Calculated properties

When HN(CH3)2(a) → CH3NHCH2(a) + H(a) on the Cu(111) facet is calculated with rev-vdW-DF2 (remark: not checked against measurements), the reaction energy (each species adsorbed separately) is 0.84 eV.
We ran optB88-vdW//rev-vdW-DF2 on CHCHCHCHCHCH(ads) → CHCHCHCH(ads) + C2H2(ads) on Mo(110) (remark: not checked against measurements) and found that its reaction energy (each species adsorbed separately) is -1.04 eV.
We ran optB88-vdW//rev-vdW-DF2 on the reaction SiBrN(CH3)2* → N(CH3)2* + SiBr* on Si-terminated C54-TiSi2(111) (remark: not checked against measurements) and found that its reaction energy (each species adsorbed separately) is 0.23 eV.
We ran rev-vdW-DF2//r2SCAN+rVV10 on the reaction Mo(CO)6 → Mo(CO)5* + CO on amorphous WO3 surface bearing 4.1 OH groups per square nanometer, a model of the native oxide on W metal (supercell area of 1.46 nm²) (remark: not checked against measurements; one patch of a glass that a learned potential made) and found that its reaction energy (from the separated reactants to the adsorbed products) is 0.39 eV, its reaction energy (from the separated reactants to the separated products) is 0.61 eV and its desorption energy of the gaseous product is 0.22 eV.
We ran rev-vdW-DF2 on c-C5H5(a) + O(a) → c-[CCHCHCHCH](a) + OH(a) on Ir(211) (remark: not checked against measurements) and found that its reaction energy (each species adsorbed separately) is 0.40 eV.
We ran rev-vdW-DF2//r2SCAN+rVV10 on the reaction InMe3 → InMe2* + Me* (dissociative adsorption) on clean Ru(0001) (surface supercell of 1.01 nm²) (remark: not checked against measurements) and found that its reaction energy (from the separated reactants to the product) is -2.57 eV and its reaction energy (from the separated reactants to the product, at the best site found) is -2.67 eV.
We ran HSE06-D3(BJ)//r2SCAN+rVV10 on the reaction SiCl2(g) → SiCl2* (addition to dangling bonds; the Si atom bridges the two sites) at two bonded surface atoms (bare Si and bare C) on 4H-SiC (11-20) surface with the remaining sites H-covered (surface supercell of 1.07 nm²) (remark: not checked against measurements) and found that its reaction energy (from the separated reactants to the product) is -2.42 eV.
We ran ωB97M-V//r2SCAN+rVV10 on the reaction HfCl4 → HfCl3* + Cl* at a full inhibitor layer of (dimethylamino)trimethylsilane (bound by SiMe3(NMe2) → SiC3H9* + C2H6N*; 0.8 per nm²) on clean a-HfO2 surface (supercell area of 1.19 nm²) (remark: not checked against measurements; one patch of a glass that a learned potential made) and found that its reaction energy (from the separated reactants to the adsorbed products) is -3.75 eV.
When Nb–Cl bond scission of NbCl* to Nb* + Cl* over the Si termination of NbSi2(10-12) is calculated with optB88-vdW//rev-vdW-DF2 (remark: this method puts whole depositions too far uphill; the surface itself rearranges), the reaction energy (each species adsorbed separately) is 0.82 eV.
We ran HSE06-D3(BJ)//r2SCAN+rVV10 with a ωB97M-V cluster correction on the reaction SiH2Cl2(g) → SiH2Cl* + Cl* (dissociative adsorption; SiH2Cl goes to the Si atom and Cl to the Sb atom) at the two atoms of one dimer (bare Si and bare Sb) on Si(001)-(2×1):H surface, apart from the reacting sites (surface supercell of 2.36 nm²) (remark: not checked against measurements; other bonds change too; the surface rearranged as it relaxed) and found that its reaction energy (from the separated reactants to the product) is -0.02 eV.
We ran RPBE//r2SCAN+rVV10 on the reaction SiH3* → SiH2* + H* (decomposition of an adsorbed fragment; the group's H moves to a surface Si atom that is three or more bonds from its site, and its Si atom bonds to a surface Si atom that is two bonds from its site) at the two atoms of one dimer (Si-SiH3 and Si-H) on otherwise clean Si(001)-2×1, with one P atom in the nearest like top site that isn't bonded to the site (2.36 nm² cell) (remark: not checked against measurements; a bare dimer is flat rather than buckled in some state) and found that its reaction energy is -0.25 eV and its reaction energy (to the product, at the best site found) is -0.67 eV.
We ran rev-vdW-DF2 on the reaction SiI3N(CH3)2* → N(CH3)2* + SiI3* on Si-terminated tetragonal MoSi2(112) (remark: not checked against measurements) and found that its reaction energy (each species adsorbed separately) is -1.10 eV.
We ran rev-vdW-DF2 on the reaction Ti(NH2)Cl4* → TiCl4* + NH2* on N/Ti-terminated TiN(100) (remark: this method puts whole depositions too far uphill) and found that its reaction energy (each species adsorbed separately) is -0.01 eV.
When the reaction CoCp(CO)2 → Co(C5H5)(CO)* + CO* (CoCp(CO)2 = dicarbonyl(cyclopentadienyl)cobalt) on clean W(110) (supercell area of 1.13 nm²) is calculated with r2SCAN+rVV10 (remark: not checked against measurements), the reaction energy (from the separated reactants to the adsorbed products, with the surface annealed) is -5.42 eV.
When the reaction Bi (second layer) + Si (top layer) → Bi (top layer) + Si (second layer) (direct exchange between the top two layers; the two bonded atoms swap places directly, with no adatom or vacancy to help) on clean Si(001)-2×1 at an in-plane strain of −3.0% (surface supercell of 2.22 nm²) is calculated with rev-vdW-DF2//r2SCAN+rVV10 (remark: not checked against measurements), the reaction energy is -1.65 eV.
When MoO(OH)N* dissociation to MoON* + OH* on β-Mo2N(001) (Mo/N termination) is calculated with RPBE//rev-vdW-DF2 (remark: this method puts whole depositions too far uphill), the reaction energy (each species adsorbed separately) is 0.97 eV.
When the reaction Al(CH3CH(CH2)CH3)(iPr-amd)* → Al(iPr-amd)* + CH3CH(CH2)CH3* on Al-terminated θ-CuAl2(001) (iPr-amd: N,N'-diisopropylacetamidinate) is calculated with optB88-vdW//rev-vdW-DF2 (remark: this method puts whole depositions too far uphill), the reaction energy (each species adsorbed separately) is 0.47 eV.
When the reaction Al-O + HCl → Al-Cl + H-O of one molecule with one Al-O bond in Al2O3 in non-crystalline form (breaking one 1.88 Å bond, chosen for its low saddle-point energy, between an attacked Al with 5 O ligands and a leaving O linking 3 Al at 94° and 131° to the bond) is calculated with PBE0-D3(BJ) on r2SCAN+rVV10 geometries (remark: the same calculation in r2SCAN+rVV10 missed its lab check on reaction energies; a learned potential made the glass; other bonds change too; the search is unsure in glasses with a metal; the molecule falls apart with no barrier; the attacked bond doesn't fully break), the reaction energy (from the free gas and the empty glass, negative if favourable) is -0.55 eV.
We ran RPBE//rev-vdW-DF2 on the surface reaction AlClI_ads → AlCl_ads + I_ads on Al3Sc(111), Al/Sc termination (remark: this method puts whole depositions too far uphill) and found that its reaction energy (each species adsorbed separately) is -0.26 eV.
We ran optB88-vdW//rev-vdW-DF2 on the reaction AlH(CH3)F* → AlHF* + CH3* on Al-terminated γ-TiAl(110) (remark: this method puts whole depositions too far uphill) and found that its reaction energy (each species adsorbed separately) is 0.44 eV.
When the reaction CH2CH* + O* → CH2C* + OH* on the Ni(111) surface is calculated with rev-vdW-DF2 (remark: not checked against measurements), the reaction energy (each species adsorbed separately) is -0.12 eV.
When the reaction Ta((CH3)3CN)(N(CH3)2)* → Ta((CH3)3CN)* + N(CH3)2* on Si-terminated TaSi2(10-12) is calculated with optB88-vdW//rev-vdW-DF2 (remark: this method puts whole depositions too far uphill), the reaction energy (each species adsorbed separately) is 0.47 eV.
We ran r2SCAN+rVV10 on the reaction Si-C + HCl → Si-Cl + H-C of one molecule with one Si-C bond in organosilicate glass (SiCOH) with CH2 as a quarter of its bridges (modelled as Si32C16O48H32) (at one 1.9 Å bond picked for a low product, with the attacked Si bonded to 1 O and 3 C, and the leaving C to 2 H and 2 Si at angles of 108°, 109° and 117° to the bond) (remark: this method missed its lab check on reaction energies; the glass is a bond-switching model) and found that its reaction energy (from the free gas and the empty glass, negative if favourable) is -1.08 eV.
We ran r2SCAN+rVV10//rev-vdW-DF2 on cyclo[C(CH2CH3)(SiH2)CHCHCHCH]* → cyclo[C(CH2CH3)(SiH)CHCHCHCH]* + H* on Ni/Si-terminated NiSi(111) (remark: not checked against measurements; the surface itself rearranges) and found that its reaction energy (each species adsorbed separately) is -0.80 eV.
We ran rev-vdW-DF2//r2SCAN+rVV10 on the reaction aniline → NHPh* + H* (by N-H scission) on clean Rh(111) (supercell area of 0.99 nm²) (remark: not checked against measurements; its electronic state is in doubt; r2SCAN+rVV10's magnetism here may be an artefact) and found that its reaction energy (from the separated reactants to the adsorbed products, with the surface annealed) is -2.53 eV.
When the reaction Ge-O + H2O → Ge-OH + H-O of one molecule with one Ge-O bond in GeO2 in non-crystalline form (one bond selected for low E_TS, r = 1.75 Å, CN(attacked Ge) = 4 O, CN(leaving O) = 2 Ge, θ(Ge–O–Ge) = 126°) is calculated with PBE0-D3(BJ) on r2SCAN+rVV10 geometries (remark: the same calculation in r2SCAN+rVV10 missed its lab check on reaction energies; a learned potential made the glass), the reaction energy (from the free gas and the empty glass, negative if favourable) is -0.66 eV.
When the dissociation step *CH3C(C)CH → *CH3CC + *CH on the (110) facet of NiAl terminated by both Al and Ni is calculated with r2SCAN+rVV10//rev-vdW-DF2 (remark: not checked against measurements), the reaction energy (each species adsorbed separately) is 0.08 eV.
When the reaction Si-O + HF → Si-F + H-O of one molecule with one Si-O bond in MgSiO3 in non-crystalline form (at a 1.61 Å scissile bond chosen as representative, where the attacked silicon has 4 O ligands and the leaving oxygen binds 2 Si and 1 Mg at 126° and 130° to the bond) is calculated with r2SCAN on r2SCAN+rVV10 geometries (remark: the same calculation in r2SCAN+rVV10 missed its lab check on reaction energies; a learned potential made the glass; other bonds change too; the search is unsure in glasses with a metal; the attacked bond doesn't fully break), the reaction energy (from the free gas and the empty glass, negative if favourable) is 0.21 eV.
When the reaction O-H* + O-ZnMe* → (O)2Zn* + CH4 (later ligand exchange; following O-H* + ZnMe2 → O-ZnMe* + CH4; the grafted Zn is bonded to one O of the surface) on amorphous SiO2 with 4.1 OH groups per square nanometer (surface supercell of 1.45 nm²) is calculated with rev-vdW-DF2//r2SCAN+rVV10 (remark: not checked against measurements; may be largely strain; one patch of a glass that a learned potential made), the reaction energy (to the separated products) is 0.11 eV, the reaction energy (to the adsorbed products, before desorption) is 0.03 eV and the desorption energy of the gaseous product is 0.08 eV.
When the reaction of Al(CH3)* with H* forming Al* and CH4* on Al/Ir-terminated IrAl(110) is calculated with RPBE//rev-vdW-DF2 (remark: this method puts whole depositions too far uphill), the reaction energy (each species adsorbed separately) is 0.89 eV.
We ran r2SCAN+rVV10 on the etch step (*Si)SiF3 + H2O(g) → *SiH + SiF3(OH)(g) (H2O breaking the last Si-Si back bond; once the site has reacted with 2 F2) on Si(100)(2×1) with two F atoms per dimer (one on each Si) (in-plane cell area of 1.18 nm²) (remark: not checked against measurements; may include the relief of strain in an etched pit) and found that its reaction energy (from the separated reactants to the separated products) is -1.12 eV, its reaction energy (from the separated reactants to the adsorbed products, before desorption) is -1.67 eV and its desorption energy of the gaseous product is 0.55 eV.
We ran r2SCAN+rVV10//rev-vdW-DF2 on the reaction NH3* → NH2* + H* on Co/Si-terminated CoSi2(110) (remark: not checked against measurements) and found that its reaction energy (each species adsorbed separately) is -0.44 eV.